Calculations on NaRaAu (space group Cmcm) with isotropic Eliashberg theory in PBEsol yield a superconducting T$_c$ within the isotropic approximation to Eliashberg theory of 0.0 K.